r2SCAN gives CuNb2O6 in P-1 a shear modulus of 52.8 GPa, a Young's modulus of 136 GPa, a Poisson ratio of 0.29, a density of 5.13 g/cm³, a hydrostatic bulk modulus of 95.4 GPa and a universal anisotropy index of 1.3. Experiment gives CuNb2O6 (phase not stated) a density of 5.6 g/cm³. r2SCAN gives La3NiInS7 in P6_3 a mean electron effective mass of 8.10 electron masses. r2SCAN predicts that GdVO4 in P4/nbm has a hole mass (in the ab plane) of 2.6 m_e and a hole mass (along c) of 28 m_e. r2SCAN+U gives LaMoF6 in C2/m a mean Bader charge (La) of 2.43 e, a mean Bader charge (Mo) of 2.18 e and a mean Bader charge (F) of -0.77 e. r2SCAN predicts that Ba3IrIn3 in C2/m has an electrons per atom (filled shells, In 5p) of 2.5 and a band centre from the Fermi level (filled shells, In 5p) of -1.69 eV. r2SCAN+rVV10 gives Rb3InBr4 in I4/mmm an energy above hull of 28 meV/atom, a cohesive energy of 3.03 eV/atom and a density of 3.70 g/cm³. r2SCAN+rVV10 gives RbCeSeS in R3m a mean Bader basin volume (Rb) of 28.6 Å³, a mean Bader basin volume (Ce) of 21.3 Å³, a mean Bader basin volume (Se) of 39.4 Å³ and a mean Bader basin volume (S) of 35.6 Å³. r2SCAN shifted to the HSE06 gap predicts that SrY2PdO5 in P4/mbm has a refractive index at long wavelengths of 2.10, an electronic permittivity of 4.40, a refractive index at 589 nm of 2.15, a birefringence at long wavelengths of 0.070, a birefringence at 589 nm of 0.082 and a Abbe number of 31. r2SCAN predicts that Na3Er3TeS8 in R-3m has a nearest neighbours (Te–S) of 2.67 Å, a nearest neighbours (Er–S) of 2.71 Å and a nearest neighbours (Na–S) of 2.90 Å. r2SCAN gives Eu(HF2)2 in Fddd a volume of 12.4 Å³ per atom. r2SCAN gives Hf3IrAl3Si2 in P-62m an absorption of a small sphere in water (400 to 700 nm) of 11 μm²/μm³ and an absorption of a small sphere in water (700 to 1350 nm) of 4.9 μm²/μm³. r2SCAN+rVV10 gives C20H17GeN in P-1 a hole mass (at 18° from [10−1]) of 4.7 m_e, a hole mass (at 15° from [101]) of 12 m_e and a hole mass (at 6° from the normal to the ac plane) of 38 m_e. r2SCAN predicts that Ca6Au5Sb in Immm has a unscreened plasma energy of free electrons of 3.98 eV, a least unscreened plasma energy over polarisations of 3.24 eV, a lowest plasmon of 10.61 eV, a plasmonic quality −ε1/ε2 at 633 nm of 0.37, a sunlight absorbed by an opaque piece of 40 % and a daylight through a 10 nm film of 40 %. r2SCAN predicts that ordered Mo2In0.5Ga0.5C in P-6m2 has an electrons per atom (filled shells, Ga 4s) of 1.1, a band centre from the Fermi level (filled shells, Ga 4s) of -6.84 eV, an electrons per atom (filled shells, Ga 4p) of 2.1, a band centre from the Fermi level (filled shells, Ga 4p) of -3.53 eV, an electrons per atom (filled shells, C 2p) of 3.1 and a band centre from the Fermi level (filled shells, C 2p) of -5.69 eV. r2SCAN gives DyWO4Br in P-1 a bulk over shear modulus of 2.15, a longitudinal sound speed of 3.66 km/s, a transverse sound speed of 1.96 km/s, a mean sound speed of 2.19 km/s, a Debye temperature of 249 K and a minimum lattice thermal conductivity of 0.62 W/(m K). r2SCAN+U predicts that Mg2MnSbO6 in P1 has a field gradient Vzz (Mn) of -4.47 ×10²¹ V/m², a field gradient's asymmetry (Mn) of 0.16, a quadrupole coupling size (Mn) of 35.7 MHz, a highest NQR line (Mn) of 10.7 MHz, a field gradient Vzz (Sb) of -10.5 ×10²¹ V/m² and a field gradient's asymmetry (Sb) of 0.04.